First-principles data

Q: What does DFT-r2SCAN give for MnSn6 [Cmcm] (at 2 GPa)?
A: The V/N is 24.6 Å³/atom.

Task: estimate the r2SCAN+SOC result for AlOsRuZr [F-43m].
Answer: density of states within about 0.2 eV of the Fermi energy 0.797 states/eV per atom

Task: estimate the SevenNet-0 (machine-learned potential) result for Ni8Zn5HgGe2 [Cmmm] (+0.8% biaxial strain in the (001) plane).
Answer: V/N 12.7 Å³/atom

Q: What does r2SCAN+rVV10 give for Al3Ag3Co2 [P4/mmm] (at 10 GPa) (remark: doubtful)?
A: The orbital magnetic moment of the most magnetic element is 0.033 μ_B.

Q: What does DFT (LDA) give for Ba2MgWO6 [I4/mmm]?
A: The computed Eg is 2.75 eV.

Task: estimate the DFT-HSE06 result for Cd5Se4Te [R3m].
Answer: V/N 30.2 Å³/atom

Q: What does vdW-DF3-opt1 give for In2Au2Sb [P-3m1] (-2% biaxial strain in the (0001) plane)?
A: The V/N is 23.8 Å³/atom.

Q: What does r2SCAN+D3(BJ) give for C10H6Al2F4N4 [C2/m]?
A: The ΔHf is -0.63 eV per atom.

Task: estimate the DFT-PBEsol result for ZnPtY2O6 [R-3].
Answer: ΔHf -2.28 eV per atom

Q: What does vdW-DF-C09 give for NiCo3Rh8Mo4 [Cm] (+2% biaxial strain in the (010) plane) (remark: doubtful: the run may have ended in a false, metastable or unconverged electronic or spin state)?
A: The total magnetic moment per atom is 0.04 μ_B/atom.

Task: estimate the PET-MAD-S 1.6 (machine-learned potential) result for W4TaZrV2Si4 [Amm2].
Answer: V/N 14.7 Å³/atom

Q: What does PBEsol+DMFT give for Ga4CoMn3 [P4/mmm] (on the lattice of Mn3CoAl4)?
A: The long-time d-shell moment in the paramagnet (maximum over sites) is 2.769 μ_B and the instantaneous d-shell moment (maximum over sites) is 3.121 μ_B.

Task: estimate the DFT-r2SCAN result for Cr3Cu2SbS8 [R-3m].
Answer: bulk modulus K 92 GPa

Task: estimate the DFT-r2SCAN result for Hg2TlAlCl4 [Cm].
Answer: electron effective mass 0.76 m₀

Q: What does DFT-r2SCAN give for AgPd3Au2Sn8 [Pm]?
A: The V/N is 22.5 Å³/atom.

Task: estimate the MS2 result for Mn3Al3SiGe2 [Amm2] (remark: doubtful: it includes the strain energy of another functional's geometry).
Answer: E − E(Fmm2 ordering) 0.075 meV atom⁻¹

Task: estimate the PET-MAD-S 1.6 (machine-learned potential) result for MoW5Nb [Fmm2] (+1.5% biaxial strain in the (001) plane).
Answer: E(ε) − E(0) 8.379 meV atom⁻¹ and average in-plane stress (σxx + σyy)/2 (tensile > 0) 5.421 GPa

Task: estimate the DFT-r2SCAN result for AgCdPS4 [I-4].
Answer: hole effective mass (harmonic mean over directions) 0.788 m₀

Task: estimate the HSEsol+SOC result for NbPdSi [Pnma].
Answer: computed Eg 0.00 eV

Task: estimate the r2SCAN+SOC result for Pt5Si3 [Pbam].
Answer: ΔHf -0.50 eV per atom

Task: estimate the rVV10 result for C8H8OSe2 [P-1].
Answer: hole effective mass (harmonic mean over directions) 2.274 m₀

Q: What does DFT (LDA) give for PbCdSeTe [P4/nmm] (remark: doubtful: it includes the strain energy of another functional's geometry)?
A: The ΔHf is -0.29 eV per atom.

Task: estimate the DFT-PBEsol result for GaAl2Sc2N5 [R-3m].
Answer: total (electronic + ionic) dielectric constant 33.6

Task: estimate the DFT-r2SCAN result for BiLa4S7 [P-4m2].
Answer: density of states within about 0.4 eV of the Fermi energy 0.221 states/eV per atom